We ran HSE06 on magnesium sesquicarbide (Mg2C3) [C2/m] (ε_biax = -1.5% in the (100) plane) (remark: without LO-TO splitting) and found that its highest-frequency Γ mode without LO–TO splitting is 1748 cm-1.
In the lab, unstrained BN (hexagonal (α-BN), P63/mmc) shows a thermal conductivity of 2.9 W/(m K) (along c). When rhombohedral boron nitride (+1% axial strain in the [11-20] direction) is calculated with rev-vdW-DF2 (remark: doubtful), the κL along the c axis at 300 K is 8.774 W m-1 K-1.
We ran RPA@r²SCAN on Sn2TiS3Se3 [P3m1] and found that its E_f is -0.78 eV/atom.
We ran HSE06 on LaSc2In3N6 [P3m1] and found that its volume per atom is 13.0 Å3/atom.
When TaTiC [P31m] is calculated with PBEsol (remark: without LO-TO splitting), the highest-frequency Γ mode without LO–TO splitting is 672 cm-1.
We ran vdW-DF3-opt1 on Ta10VMo [C2/m] and found that its volume per atom is 17.1 Å3/atom.
We ran HSE06 on MnPtNi4 [Cmmm] (uniaxially strained by +1.5% along [100], zero transverse strain) and found that its calculated band-gap energy is 0.00 eV.
When InAl3As2Sb2 [R3m] (ε_biax = -1.5% in the (0001) plane) is calculated with r²SCAN+SOC, the volume per atom is 26.9 Å3/atom.